DFT results

According to hybrid DFT (HSE06), BaAu2O2 [I41/amd] has a calculated energy gap of 2.63 eV. At the DFT (r2SCAN) level, K3LuSi2O7 [P63/mmc, hexagonal] shows a calculated energy gap of 4.19 eV. At the HSE06 with spin-orbit coupling level, AlTe [P63/mmc] shows a calculated energy gap of 1.27 eV. At the DFT (r2SCAN) level, HgV2TeO8 [P-4] shows a calculated energy gap of 2.67 eV.